Simulation summary

PbTi₂GeW₂O₁₂ (Pc) / HSE06 / calculated bandgap energy 2.64 eV